First-principles data

crystal; symmetry; system; theory; calculated bandgap [eV]
LuSbI6; No. 5; +2% biaxial strain in the (001) plane; r²SCAN+D3(BJ); 2.69